DFT results

crystal  case  functional  remark  result
clean (111) facet of Cu  reaction C5H7O2* + NH3 → Hacac + NH2* at a full inhibitor layer of acetylacetone (enol) (bound by Hacac → C5H7O2* + ½ H2; 2.7 per nm²), 1.48 nm² surface unit cell, gas-phase pressure of 10 Pa  transition-state theory on r²SCAN+rVV10  this method missed its lab check on layers' densities and losses; includes a rearrangement of the surface; other bonds change too  common logarithm of the net per-site reaction rate in s⁻¹ at 150 °C, competition from other reactions ignored -3.7; common logarithm of the net per-site reaction rate in s⁻¹ at 250 °C, competition from other reactions ignored -2.2; common logarithm of the net per-site reaction rate in s⁻¹ at 350 °C, competition from other reactions ignored -1.5; common logarithm of the net per-site reaction rate in s⁻¹ at 450 °C, competition from other reactions ignored -1.1
clean (0001) facet of Ru  reaction HfI4 → HfI3* + I* at a full inhibitor layer of ethanol (bound by EtOH → C2H5O* + ½ H2; 5.7 per nm²), 1.57 nm² surface unit cell, gas-phase pressure of 10 Pa  transition-state theory on rev-vdW-DF2//r²SCAN+rVV10  not checked against measurements; a product has no bond to the surface, and might desorb; from a constrained structure, not a true saddle; includes a rearrangement of the surface; other bonds change too; the inhibitors move aside, over an unknown barrier; the top may be a constrained point on the way into the layer; with estimated vibrations  common logarithm of the net per-site reaction rate in s⁻¹ at 150 °C, competition from other reactions ignored -11.0; common logarithm of the net per-site reaction rate in s⁻¹ at 250 °C, competition from other reactions ignored -9.0; common logarithm of the net per-site reaction rate in s⁻¹ at 350 °C, competition from other reactions ignored -7.7
amorphous Al2O3 with 7.2 OH/nm²  reaction O-H* + Mo(MeCp)(CO)2(NO) → O-Mo(CO)2(NO)* + MeCpH (Mo(MeCp)(CO)2(NO) = dicarbonyl(methylcyclopentadienyl)(nitrosyl)molybdenum) at a full inhibitor layer of acetic acid (bound by AcOH + OH* → C2H3O2* + H2O; 5.4 per nm²), 1.11 nm² surface unit cell, gas-phase pressure of 10 Pa  transition-state theory on optB88-vdW//r²SCAN+rVV10  not checked against measurements; one patch of a glass that a learned potential made; the reference layer relaxed to a lower form; the slab has a lower form; with estimated vibrations  common logarithm of the net per-site reaction rate in s⁻¹ at 150 °C, competition from other reactions ignored -27.7; common logarithm of the net per-site reaction rate in s⁻¹ at 250 °C, competition from other reactions ignored -22.9; common logarithm of the net per-site reaction rate in s⁻¹ at 350 °C, competition from other reactions ignored -19.5
amorphous SiO2 with 4.1 OH/nm²  reaction O-H* + Ru(EtCp)2 → O-Ru(EtCp)* + EtCpH (Ru(EtCp)2 = bis(ethylcyclopentadienyl)ruthenium) at a full inhibitor layer of acetic acid (bound by AcOH + OH* → C2H3O2* + H2O; 3.4 per nm²), less one molecule per cell,, 1.45 nm² surface unit cell, gas-phase pressure of 10 Pa  transition-state theory on r²SCAN+rVV10  not checked against measurements; one patch of a glass that a learned potential made; the slab has a lower form; with estimated vibrations  common logarithm of the net per-site reaction rate in s⁻¹ at 150 °C, competition from other reactions ignored -19.8; common logarithm of the net per-site reaction rate in s⁻¹ at 250 °C, competition from other reactions ignored -16.4; common logarithm of the net per-site reaction rate in s⁻¹ at 350 °C, competition from other reactions ignored -14.2
clean (110) facet of W  reaction Hf(NMe2)4 → Hf(NMe2)3* + NMe2* (Hf(NMe2)4 = tetrakis(dimethylamido)hafnium) at a full inhibitor layer of butanethiol (bound by BuSH → C4H9* + S* + ½ H2; 2.7 per nm²), 1.48 nm² surface unit cell, gas-phase pressure of 10 Pa  transition-state theory on optB88-vdW//r²SCAN+rVV10  not checked against measurements; the inhibitors move aside, over an unknown barrier; with estimated vibrations  common logarithm of the net per-site reaction rate in s⁻¹ at 150 °C, competition from other reactions ignored -11.0; common logarithm of the net per-site reaction rate in s⁻¹ at 250 °C, competition from other reactions ignored -10.3; common logarithm of the net per-site reaction rate in s⁻¹ at 350 °C, competition from other reactions ignored -11.2
amorphous Si3N4 with 4.3 NH2 and 4.3 NH per 100 Å² of surface  reaction N-H* + SiCl4 → N-SiCl3* + HCl, 1.16 nm² surface unit cell, gas-phase pressure of 10 Pa  transition-state theory on rev-vdW-DF2//r²SCAN+rVV10  this method missed its lab check on sticking probabilities; includes a surface proton's move; its edge-sharing tetrahedra may be unusually reactive; one patch of a glass that a learned potential made; the adsorbed by-product has given its proton to another atom; the slab has a lower form  common logarithm of the net per-site reaction rate in s⁻¹ at 150 °C, competition from other reactions ignored 3.0; common logarithm of the net per-site reaction rate in s⁻¹ at 250 °C, competition from other reactions ignored 2.5; common logarithm of the net per-site reaction rate in s⁻¹ at 350 °C, competition from other reactions ignored 2.1; common logarithm of the net per-site reaction rate in s⁻¹ at 450 °C, competition from other reactions ignored 1.9
bare Mo(110)  reaction MoO2Cl2 → MoO2Cl* + Cl* at a full inhibitor layer of (dimethylamino)trimethylsilane (bound by SiMe3(NMe2) → SiC5H14N* + ½ H2; 2.0 per nm²), less one molecule per cell,, 1.54 nm² cell, gas at 10 Pa  transition-state theory on rev-vdW-DF2//r²SCAN+rVV10  not checked against measurements; the product can fall back, so it assumes a further step that takes 1 s; with estimated vibrations  common logarithm of the net per-site reaction rate in s⁻¹ at 250 °C, competition from other reactions ignored -1.2; common logarithm of the net per-site reaction rate in s⁻¹ at 400 °C, competition from other reactions ignored -0.9; common logarithm of the net per-site reaction rate in s⁻¹ at 550 °C, competition from other reactions ignored -0.8
amorphous HfO2 with 6.7 OH per nm²  reaction O-H* + Hf(NMe2)4 → O-Hf(NMe2)3* + HNMe2 (Hf(NMe2)4 = tetrakis(dimethylamido)hafnium) at a full inhibitor layer of ethanethiol (bound by EtSH + OH* → C2H5S* + H2O; 3.3 per nm²), less one molecule per cell,, 1.19 nm² cell, gas at 10 Pa  transition-state theory on optB88-vdW//r²SCAN+rVV10  not checked against measurements; an unconfirmed saddle; one patch of a glass that a learned potential made; the separated products may be too high; with estimated vibrations  common logarithm of the net per-site reaction rate in s⁻¹ at 150 °C, competition from other reactions ignored 4.1; common logarithm of the net per-site reaction rate in s⁻¹ at 250 °C, competition from other reactions ignored 4.1; common logarithm of the net per-site reaction rate in s⁻¹ at 350 °C, competition from other reactions ignored 4.0
TiN(111), with a full layer of O in the places of the next N, and H on one O in three  reaction O-H* + Hf(NMe2)4 → O-Hf(NMe2)3* + HNMe2 (Hf(NMe2)4 = tetrakis(dimethylamido)hafnium) at a full inhibitor layer of trimethoxy(propyl)silane (bound by Si(nPr)(OMe)3 + H* → SiC5H13O2* + CH4O; 1.8 per nm²), 1.62 nm² cell, gas at 10 Pa  transition-state theory on r²SCAN+rVV10  not checked against measurements; a surface atom is drawn up, over an unknown barrier; an unconfirmed saddle; the separated products may be too high; with estimated vibrations  common logarithm of the net per-site reaction rate in s⁻¹ at 150 °C, competition from other reactions ignored -25.1; common logarithm of the net per-site reaction rate in s⁻¹ at 250 °C, competition from other reactions ignored -21.3; common logarithm of the net per-site reaction rate in s⁻¹ at 350 °C, competition from other reactions ignored -18.7